DFT results

freestanding (101)-oriented Hf0.5Zr0.5O2 thin film 12 cation layers thick, cut from the ferroelectric orthorhombic Pca2_1 phase, polarization along c, alternating Hf and Zr planes, 1 F⁻ adsorbed on the positive surface and as many O replaced by F on the negative surface per 37 Å² cell | r2SCAN+rVV10 (remark: not checked against measurements) | average bond distance in metal layer 7 counting from the positively polarised surface 2.139 Å | average bond distance in metal layer 8 counting from the positively polarised surface 2.138 Å | average bond distance in metal layer 9 counting from the positively polarised surface 2.136 Å | average bond distance in metal layer 10 counting from the positively polarised surface 2.138 Å | average bond distance in metal layer 11 counting from the positively polarised surface 2.136 Å | average bond distance in metal layer 12 counting from the positively polarised surface 2.055 Å
freestanding (111)-oriented ZrO2 thin film 10 cation layers thick, cut from the ferroelectric orthorhombic Pca2_1 phase, P along [001], double-sided H2O adsorption (4 per face) with 1 H⁺ removed at P+ and re-adsorbed at P−, all per 46 Å² cell | r2SCAN+rVV10 (remark: not checked against measurements) | average bond distance in metal layer 7 counting from the positively polarised surface 2.148 Å | average bond distance in metal layer 8 counting from the positively polarised surface 2.148 Å | average bond distance in metal layer 9 counting from the positively polarised surface 2.147 Å | average bond distance in metal layer 10 counting from the positively polarised surface 2.148 Å
freestanding (011)-oriented HfO2 thin film 12 cation layers thick, cut from the ferroelectric orthorhombic Pca2_1 phase, polar c axis, bare surfaces | r2SCAN+rVV10 (remark: not checked against measurements; it may have no barrier to the lower form; only metastable) | average bond distance in metal layer 7 counting from the positively polarised surface 2.116 Å | average bond distance in metal layer 8 counting from the positively polarised surface 2.120 Å | average bond distance in metal layer 9 counting from the positively polarised surface 2.115 Å | average bond distance in metal layer 10 counting from the positively polarised surface 2.119 Å | average bond distance in metal layer 11 counting from the positively polarised surface 2.121 Å | average bond distance in metal layer 12 counting from the positively polarised surface 2.077 Å